[r²SCAN+rVV10] GaN(0001), with NH2 on three in four of the top Ga atoms and NH3 on the rest, after adsorbing 5.7 HF per nm², 1.05 nm² cell (remark: the polar slab has an unscreened field): mean Bader charge before modification of surface Ga bonded to 1 F of the added atoms = 1.68 e, ⟨q_Bader⟩ after modification, surface Ga coordinated by 1 added F = 1.78 e, pre-modification average Ga–N back-bond distance (bonds that remain unbroken) at surface Ga sites that bind 1 added F = 1.944 Å, average backbond length to N after the modification for surface Ga bound to 1 of the added F (intact backbonds only) = 1.929 Å
[rev-vdW-DF2] clean Ir(111) surface, band of the symmetric Si-C stretch of CH3 bonded to Si (one mode per cell) at the reacting site before the step SiMe3* → SiMe2* + Me* (earlier: SiMe3(NMe2) dissociates at its bond to NMe2), supercell cross-section 1.0 nm² (remark: such values missed their lab check in r2SCAN+rVV10): harmonic frequency = 597 cm⁻¹
[rev-vdW-DF2] decomposition COOH* → CO* + OH* on θ-CuAl2(101) with Al/Cu termination (remark: this method missed its lab check; the saddle is mainly another motion than the bond's breaking): forward barrier E_a,fwd, referenced to the adsorbed reactant = 0.69 eV
[r²SCAN ΔSCF] amorphous In-Ga oxide (In:Ga = 3:1), O atom (neighbours Ga at 1.84 Å (which has 4 O), In at 2.16 Å (6 O), In at 2.18 Å (6 O), In at 2.52 Å (6 O)), defect-free, quenched sample 5 (remark: not checked against measurements; a learned potential made the glass): XPS chemical shift ΔE_b of the O 1s level relative to its mean in the defect-free film = 0.53 eV
[r2SCAN meta-GGA] hexagonal NTa (P-62m), Cd_i diffusion (remark: not checked against measurements): migration energy along [001] = 2.64 eV, E_m (3D) = 2.88 eV, ΔE (true interstitial − most stable form, on a host atom's site) = 0.14 eV, migration barrier for purely interstitial diffusion, without occupying a host lattice site = 2.50 eV
[r2SCAN meta-GGA] 4H-CSi (P6_3mc), Vac_Si–F_i complex, at the k site of Si, total magnetic moment 2 μ_B for q = -1 and 1 μ_B for q = -2 (remark: the spin is unsure): configuration-coordinate difference ΔQ between the q = -1 and q = -2 equilibrium geometries = 1.04 amu^½ Å, largest atom displacement on changing charge state, -1/-2 = 0.18 Å
[r²SCAN+rVV10] otherwise H-covered Si(110), gain peak (mostly the Si-H stretch of SiH bonded to three Si; the lower in wavenumber of 2 such) in the infrared difference spectrum (after less before, reacting groups only, field normal to the surface, 20 cm-1 line width) of the step H2O(g) → OH* + H* (at two bonded surface atoms (bare Si and bare Si)), 1.3 nm² cell (remark: not checked against measurements; the product may have lower forms): ΔI_IR gained per cell (equal-height single line) = 18 km/mol
[r²SCAN-D4//ωB97X-D3(BJ)] gas-phase dissociative electron attachment e⁻ + Co(CO)(NO)(NMe3) → Co(NO)(NMe3)⁻ (as loosely held pieces) + CO (remark: not checked against measurements): thermochemical threshold at 0 K = 2.36 eV
[DD-r²SCAN] rhombohedral LaAlO3 (R-3c), N on O's site next to interstitial H, in its lowest form at each charge (remark: rough, as the host's stress is far from linear; not checked against measurements): Ω_rel at q = 0 = 5.2 Å^3, strain derivative of the formation energy in charge state 0 under tensile biaxial strain in the (001) plane = -102 meV/%, minimum ∂E_form/∂ε over orientations, uniaxial tension along [100] with lateral relaxation, charge state 0 = -71 meV/%, maximum ∂E_form/∂ε over orientations, uniaxial tension along [100] with lateral relaxation, charge state 0 = 40 meV/%
[LAK on r²SCAN geometries] amorphous In-Ga-O with In:Ga = 1:1, O atom (bonded to 1 In and 3 Ga; 2.39 Å from the defect) at an O vacancy with one H 3.0 Å away (charge +1; as H on metal; the missing O was bonded to 2 In and 2 Ga; the metals nearest to the vacant site are In at 2.2 Å, Ga at 2.4 Å, Ga at 2.4 Å, In at 2.8 Å and Ga at 3.4 Å) (remark: such values missed their lab check; a learned potential made the glass; the sign means little, as η is near 1): NQCC C_Q for ¹⁷O = 4.40 MHz
[TASK on r²SCAN+rVV10 geometries] γ-InSe (R3m) doped with As on 2% of the Se sites (3.4×10²⁰ cm⁻³), bulk layered host, neutral dopants in periodic supercell geometry at the site neighboring 3 In (bottom half of the layer in z), lattice held at undoped r2SCAN+rVV10 values, site sym. 3m, w/o SOC (remark: the same calculation in HSE06 missed its lab check; another form is close in energy, and other methods may prefer it): optical effective mass along c of the undoped host in the rigid-band approximation at the same hole concentration = 0.238 mₑ, rigid-band basal-plane (⊥ c) hole optical mass of the dopant-free host at the same carrier concentration = 1.33 mₑ
[rev-vdW-DF2//r²SCAN+rVV10] Ge(111) with one H on each top Ge atom, etch step (*Ge)GeHCl2 + H(g) → *Ge• + GeH2Cl2(g) (H• breaking the last Ge-Ge back bond), 1.25 nm^2 surface supercell (remark: not checked against measurements): reaction energy from the separated reactants to the separated products, at the best site found = -0.96 eV
[HSE06 on r²SCAN geometries] amorphous In-Ga-O with In:Ga = 1:2, O atom (bonded to 2 In and 1 Ga; 2.77 Å from the defect) at an O vacancy holding one H (charge -1; as H on metal; the missing O was bonded to 2 In and 1 Ga; nearest metals Ga at 1.6 Å, In at 2.4 Å, In at 2.5 Å, Ga at 3.2 Å and Ga at 3.4 Å) (remark: such values missed their lab check; a learned potential made the glass; metals trap two of the electrons, and in HSE06 such forms are almost never as stable as charge +1; includes a lasting rearrangement of the glass): NQCC C_Q for ¹⁷O = 5.38 MHz
[DFT (PBEsol)] polar orthorhombic (Pca21) Hf0.5Zr0.5O2 with Lu on 6.25% of the cation sites and compensating vacancies on 1.56% of the O sites, (001) film at 0% biaxial strain, one quasi-random Hf15Zr15Lu2O63 cell, uniform polarization reversal with the polar and spacer layers swapping roles (remark: the same calculation in r2SCAN+rVV10 missed its lab check; real films switch at far lower fields): forward intrinsic coercive field (maximum-slope estimate from the switching path) = 10.8 MV/cm, E_c (intrinsic, max. path slope, backward) = 8.7 MV/cm
[PBE0-D4//rev-vdW-DF2] gaseous Li2(hmds)2(C4H10O)2 in the saturated vapor over solid Li2(hmds)2(C4H10O)2 (C4H10O has SMILES CCOCC), molecular crystal, space group P-4n2, 2 formula units per primitive cell (remark: the same calculation in rev-vdW-DF2 missed its lab check on differences between like compounds; melting and decomposition are ignored; this method overstates metal-organics' vapor pressures, on average over tenfold; a very soft mode may overstate the entropy and pressure): molar fraction at a saturation vapour pressure of 1 Torr = 0.96
[DFT-LDA] P21/c monoclinic phase of HfO2 with Al dopants at 12.5% of cation sites and charge-neutralizing O vacancies at 3.12% of sites, on a (001) polar-phase template at +2% epitaxial strain, in its own energetically favored orientation, one Hf28Al4O62 quasirandom configuration (remark: not checked against measurements; a more distorted form of the stress-free polar phase is lower): film energy relative to the polar orthorhombic phase (Pca2_1) film = -78.1 meV per formula unit
[r²SCAN+rVV10 on rev-vdW-DF2 geometries] bare wurtzite ZnO(10-10), ordered monolayer of the phosphonic acid C6H6F9O3P (R-PO(OH)2 → RPO3H* + H*, R = 1H,1H,2H,2H-perfluorohexyl, H* on a surface anion), 2.39 molecules per nm², 2 per cell (remark: this kind of calculation missed its lab check; such changes were mostly too negative): WF shift vs. uncoated substrate (flat-band vacuum-level step) = 0.98 eV
[r²SCAN on r²SCAN+rVV10 geometries] TiN(111) with a complete O monolayer at the would-be N positions and 1/3 ML of H bound to O, C atom (in C12H35HfN4; bonded to 3 H and N; one of 4 alike) of reacted Hf(NEtMe)4 (turned into C12H35HfN4 (with H3 from the slab, on O)), surface concentration Γ = 0.62 nm⁻² (remark: an idealized termination; other products may be lower): Bader charge on C in the ground state = 0.23 e, spread of the C 1s initial-state shifts across like atoms (highest minus lowest) = 0.69 eV
[RPBE//r²SCAN+rVV10] F-covered monoclinic HfO2(-111), 18.3 F atoms/nm², reaction Hf* + 4 F* + 2 Si(CH3)3(OCH3)(g) → Hf vacancy + HfF2(OCH3)2(g) + 2 SiF(CH3)3(g) at a top Hf atom (originally bonded to 6 F; already out on the surface, 6.3 Å from its lattice site), reconstructed surface, 1.31 nm² cell (remark: r2SCAN+rVV10 missed its lab check on which materials etch; the surface has many rebuilt forms, and lower ones may exist; the surface is metastable, as it has a lower form): ΔE_rxn per atom removed (overall reaction) = 0.59 eV
[rev-vdW-DF2] COOH(ads) → CO2(ads) + H(ads) on Al/Cu-terminated η2-CuAl(001) in the b < c < a axis setting (remark: not checked against measurements): reaction energy at infinite separation of the adsorbed species = -0.52 eV
[RPBE//rev-vdW-DF2] the reaction Mo(CH3)Cl3* + H* → MoCl3* + CH4* on Mo(111) (remark: only an estimate, as no saddle converged; further bonds break past the saddle): energy barrier measured from the isolated adsorbed reactants = 0.58 eV
[PW6B95-D3(BJ)//ωB97X-D3(BJ)] the gas-phase insertion Sn(CH3)4 + SiF2 → Sn(SiF2CH3)(CH3)3 (remark: the same calculation in ωB97M-V missed its lab check on activation energies): H(TS) − H(separated reactants) at 298 K on the singlet (S = 0) surface = 65.7 kJ/mol
[optB86b-vdW on r²SCAN geometries] hexagonal NNb (P-6m2), Be_Nb defect (remark: not checked against measurements): heat of solution of beryllium (references: bulk Be and bulk Nb) = 3.41 eV
[DD-PBE0 on HSE06 geometries] tetragonal HfO4Si (I4_1/amd), La_Hf–La_Hf complex, charge -1, spin 1/2, about C2h symmetry, nucleus: La with 8 O at 2.27 to 2.50 Å, part of the defect, 2.33 Å from the atom with the most spin, mean of 2 alike (remark: the isotropic part lacks core polarization): isotropic part of the ¹³⁹La hyperfine tensor = -31.8 MHz, axial component T of the ¹³⁹La A-tensor (A∥ = a_iso + 2T) = 55.9 MHz